Zr$_2$VN$_3$ in C2/m, no. 12, under biaxial strain of +2% in the (001) plane | MACE-MPA-0 (machine-learned potential) | energy difference ΔE with respect to the unstrained lattice 11.96 meV atom⁻¹ | average in-plane normal stress (+ tensile, − compressive) 8.052 GPa